Computed values

LaBaNa3O4 (Cm), element: Na, temperature: 600, vacancies: 2 by PET-MAD corrected by r2SCAN, by classical dynamics → log Na-ion conductivity (or upper bound) at 600 K with 2% Na vacancies -1.31 log₁₀ of S/cm
−0.2% strained Pd/Co/Ru(0001) at 190 °C by PBE → center of the d band -2.35 eV, energy change of the most favourable swap with the second atomic layer 0.57 eV, frequency of the M–CO stretching mode for atop-bound CO 403 1/cm, surface coverage of adsorbed CO 0.32 ML
(310)-oriented Sc3BTe surface (Pm-3m) by r2SCAN+rVV10 → E_surf 1.29 J m⁻²
TlTh2C2Te2 (C2/m) by r2SCAN+rVV10 → D_calc 8.65 g/cm^3, decomposition energy (negative if stable) 30 meV per atom, atomisation energy per atom 5.90 eV per atom, D(EF) 0.22 per eV per atom
(0001)-oriented Ni5Gd surface (P6/mmm) by learned potential, on a structure that it relaxed and DFT didn't → H adsorption energy from a machine-learned potential (structure relaxed with the same potential) -0.89 eV, N adsorption energy from a machine-learned potential (structure relaxed with the same potential) -0.44 eV, ΔE_ads(H*) − ΔE_ads(N*) (MLFF energies, MLFF-optimised structures) -0.45 eV
CaNaSb3O9 (R-3) by DFT-r2SCAN → computed smallest direct band-gap energy Eg,dir 3.78 eV
Ni2KS2 (I4/mmm) by DFT-PBE → ΔHf -0.61 eV per atom
Hg3SiO5 (P-1) by r2SCAN+rVV10 → ΔHf -1.22 eV per atom
GaP grown in a hydrogen ambient (10^−1 bar, 950 °C, anion share 0.5) with Zn at a doping level of 10^19.3 cm⁻³ and given a post-growth anneal at 550 °C by HSE (33% exact exchange) defect and phase energies in mass action → log10 dopant solubility [cm^-3] 19.49, supersaturation Δμ -0.0562 eV
Cu4BaAs2 (R-3m) by DFT-r2SCAN → D_calc 7.18 g/cm^3, decomposition energy (negative if stable) 47 meV per atom, atomisation energy per atom 3.73 eV per atom, D(EF) 0.22 per eV per atom
HfNi5 (F-43m) by DFT-r2SCAN → maximum atomic magnetic moment μ_max 0.64 μB, magnetisation μ0M 0.24 T, absolute value of the spin polarization at EF 59 %, energy change from FM to the most stable non-FM ordering 51 meV per magnetic atom
Ga2In2As3P at +1.6% strain by DFT-PBEsol → energy relative to the phase-separated binaries 36.4 meV per atom
cubic HfRb2I6, H_i by the study of a defect (r2SCAN+rVV10, against HSE06's band edges) → defect formation enthalpy at mid-gap EF under the growth conditions most favourable to the defect 2.04 eV, formation energy of interstitial H⁺ with the Fermi level at the valence band maximum 0.56 eV
LuBi3As4O16 (P-4m2) by DFT-r2SCAN → net spin moment 0.00 μB/atom
Cu7Ba2Sb (P312) by DFT-r2SCAN → ΔHf -0.19 eV per atom
PdO2 (Pnnm), (110) surface by DFT-r2SCAN → work function Φ 7.53 eV
Co2BeO4 (Pnma) by DFT-r2SCAN → ΔHf -1.80 eV per atom
LiInC2O6 (R-3) by DFT-r2SCAN → ΔHf -1.75 eV per atom
Si: the Si(001) surface with 1 O, 1 Si and 1 H added, structure 57356f by PBEsol → energy relative to the starting structure -0.31 eV
ThPtAuGe2 (I4mm) by r2SCAN+rVV10 → D_calc 12.84 g/cm^3, atomisation energy per atom 5.57 eV per atom, D(EF) 0.323 per eV per atom
SnBaGe3O9 (P-6c2) by DFT-r2SCAN → ΔHf -2.09 eV per atom
ThSr2C6 (C2/c) by r2SCAN+rVV10 → D_calc 4.96 g/cm^3, decomposition energy (negative if stable) 20 meV per atom, atomisation energy per atom 6.49 eV per atom, D(EF) 0.17 per eV per atom
ScRu3C (Pm-3m), (110) surface by DFT-r2SCAN → E_surf 2.67 J m⁻²
ScPSe (Pnma) by r2SCAN+rVV10 → ΔHf -1.45 eV per atom